Simulation summary

Compound; Symmetry; Case; Functional; Remark; Result
beta-Ga2O3; C2/m; interstitial O, net spin 1 μB at charge -1 and 0 μB at charge -2, in a metastable form at charge -2; r²SCAN + one-dimensional multiphonon theory with HSE06 coupling; "one charge is never the lowest (negative U); a lower electronic state was found; the carrier changes its orbital on the way; other routes probably dominate; depends on where the coupling is taken; such values missed their lab check badly, and real capture can be far faster"; direct multiphonon capture cross-section at 300 K (electron capture at charge -1) 1.3e-21 cm²
amorphous gallium zinc oxide with an atomic Ga:Zn ratio of 2:1; -; "Zn atom (bonded to 3 O; to 4 O without the defect; 1.75 Å from the defect) at an O vacancy (charge 0; the missing O was bonded to 2 Ga and 1 Zn; nearest metals Ga at 1.6 Å, Zn at 1.8 Å, Ga at 2.3 Å, Ga at 2.5 Å and Zn at 3.4 Å)"; LAK on r²SCAN geometries; "such values missed their lab check; a learned potential made the glass"; quadrupole coupling C_Q of ⁶⁷Zn 11.3 MHz
amorphous SiO2 with 4.1 OH groups/nm²; -; Mo atom (bonded to 5 Cl, and to O of the surface) of intact adsorbed MoCl5, adsorbed at a surface density of 0.69 × 10¹⁴ per cm²; HSE06 ΔSCF on r²SCAN+rVV10 geometries; "not checked against measurements; one small patch, and a learned potential made the glass; the surface is metastable, as it has a lower form; about the mean of a spin-split line; less sure for a transition metal in a compound"; core-level Mo 3d5/2 binding-energy shift (relative to Mo bonded to 6 C in gaseous hexacarbonylmolybdenum) 4.41 eV
bixbyite In2O3; Ia-3; O(i)-H(i) pair, N↑ − N↓ equivalent to 1 μB at q = 0 and 0 μB at q = -1; r2SCAN; "one charge is never the lowest (negative U); this method missed its lab check"; "transition level above valence band (0/-1) 0.97 eV; transition level below conduction band (0/-1) 0.70 eV"
HCl* decomposition into Cl* + H* on aluminum/rhodium-terminated RhAl(110) with 6.9 Cl per nm² already adsorbed; -; 1.01 nm² surface supercell; RPBE//rev-vdW-DF2; "an adsorbed state may be short-lived; the reactant is unbound in this method, so this means little"; activation barrier from the adsorbed reactant 0.40 eV
Al diffusion along the [1-100] symmetric tilt boundary with a (11-22) boundary plane in hcp Ru; -; -; PBEsol; the same calculation in r2SCAN missed its lab check; "energy of the substitutional Al above the most stable state of Al there 0.00 eV; energy of the pair of substitutional Al and a vacancy on Ru sites above the most stable state of Al there 2.31 eV"
glassy ZnSnO3; -; reaction Zn-O + HF → Zn-F + H-O of one molecule with one Zn-O bond, at one 2.07 Å bond picked for a low transition state, with the attacked Zn bonded to 4 O, and the leaving O to 3 Zn and 1 Sn at angles of 97°, 111° and 125° to the bond, in the product; r²SCAN+rVV10; "a learned potential made the glass; other bonds change too; the molecule falls apart with no barrier"; "Bader charge of the attacked Zn 1.34 e; Bader charge of the leaving O -1.30 e; Bader charge of the molecule's F -0.80 e; Bader charge of the transferred H 0.68 e"
glassy InGaZnO4; -; reaction Zn-O + NH3 → Zn-NH2 + H-O of one molecule with one Zn-O bond, at one 2.01 Å bond picked as typical, with the attacked Zn bonded to 4 O, and the leaving O to 2 Zn and 2 In at angles of 107°, 118° and 127° to the bond, with the molecule beside it, before it reacts; r²SCAN+rVV10; "a learned potential made the glass; other bonds change too"; "distance from the attacked Zn to the leaving O 2.96 Å; distance from the attacked Zn to the molecule's N 2.25 Å; distance from the molecule's N to the transferred H 1.11 Å; distance from the leaving O to the transferred H 1.42 Å"
a shorted capacitor of polar (Pca21) ZrO2 (001) between IrAl(110) electrodes; -; 8 cation planes thick, CsCl-type IrAl strained to fit the film, abrupt single-domain model, polarization counted from cubic fluorite; PBEsol on r²SCAN+rVV10 geometries; not checked against measurements; out-of-plane electric field in the film (negative if it opposes the polarization) 2.2 MV/cm
am-HfO2 with 6.7 F per nm² of surface; -; ligand transfer F* + Al(C2H5)3 → C2H5* + AlF(C2H5)2, which hands C2H5 to a top Hf atom (originally bonded to 5 F and 1 O), surface unit cell of 1.19 nm²; RPBE//r²SCAN+rVV10; "not checked against measurements; one patch of a glass that a learned potential made; the surface is metastable, as it has a lower form"; "energy of the most strongly bound state found (relative to the separated reactants) -0.51 eV; reaction energy (from the most strongly bound state found to the separated products) 0.78 eV"
gas-phase dissociative ionization e⁻ + Nb(O)Et3 → NbEt3 + O⁺ + 2 e⁻; -; -; B2GP-PLYP-D3(BJ)//ωB97X-D3(BJ); not checked against measurements; thermochemical threshold energy at 0 K 21.76 eV
bare GaSb(110); -; etch step CH3F(g) → CH3 (on 1 Sb) + F (on 1 Ga) (CH3F breaking its C-F bond), 1.58 nm² cell; HSE06-D3(BJ)//r²SCAN+rVV10; not checked against measurements; "adsorption energy before reaction (negative if bound) -0.36 eV; reaction energy (from the separated reactants to the product) -1.33 eV"
hydrogen loss from adsorbed cyclo[CCHCH2CH2CHCHCHCH] forming cyclo[CCHCH2CHCHCHCHCH]* and H* on Al/Cu-terminated θ-CuAl2(101); -; -; rev-vdW-DF2; not checked against measurements; reaction energy (each species adsorbed separately) 0.22 eV
bimolecular oxidative-addition reaction between IrCl3(g) and HI(g) producing IrHCl3I(g); -; -; PBE0-D3(BJ)//ωB97X-D3(BJ); "the same calculation in ωB97M-V missed its lab check on activation energies; strong spin-orbit coupling is left out"; activation enthalpy at 298 K (from separated reactants, triplet path) -46.0 kJ/mol
originally adsorbate-free Ge(100) with buckled dimer rows in p(2×2) order, with 12.5 S nm⁻² added by adsorption; -; reaction S(g) → S(surface), surface unit cell of 1.28 nm²; r²SCAN+rVV10; "this method missed its lab check on metals; a rebuilt layer, which a real surface needn't reach"; mean reaction energy (from zero up to this coverage) -3.97 eV
WSi2; I4/mmm; migration of the Ge interstitial; PBEsol on r²SCAN geometries; "not checked against measurements; may not be converged with the cell's size"; solution energy at the highest saddle (against bulk Ge) 9.03 eV